GaAl3N4 in Pm, zinc-for-gallium substitution by r2SCAN, against HSE06's band edges => acceptor level above the VBM 1.20 eV, deepest defect energy level (above the VBM or below the CBM, whichever is closer) 1.20 eV, defect-related photoluminescence (PL) peak energy 3.35 eV, classical barrier for nonradiative carrier capture 7.28 eV
Cu2MgSiS4 in Pmn21, oxygen interstitial by r2SCAN, against HSE06's band edges => acceptor level above the VBM 1.18 eV, deepest defect energy level (above the VBM or below the CBM, whichever is closer) 1.39 eV
Cu2ZnSiTe2S2 in C2, indium-for-silicon substitution by a hydrogen-like model (on r2SCAN's band mass) (remark: a hydrogen-like estimate) => acceptor level above the VBM 0.08 eV, deepest defect energy level (above the VBM or below the CBM, whichever is closer) 0.08 eV
Ca6Ge2O in P21/c, nitrogen interstitial by a hydrogen-like model (on r2SCAN's band mass) (remark: a hydrogen-like estimate) => acceptor level above the VBM 0.05 eV, deepest defect energy level (above the VBM or below the CBM, whichever is closer) 0.05 eV